DFT results

Task: estimate the PET-OMAD-S (machine-learned potential) result for Y$_{2}$ScAl$_{2}$In$_{3}$N$_{8}$ (Cmm2) (remark: doubtful: the cell and its end members may not have kept one structure).
Answer: energy of mixing ΔE$_{mix}$ (reference states: Y$_{2}$Sc$_{3}$In$_{3}$N$_{8}$ and Y$_{2}$Al$_{3}$In$_{3}$N$_{8}$, both in space group Cmm2) 113.2 meV/atom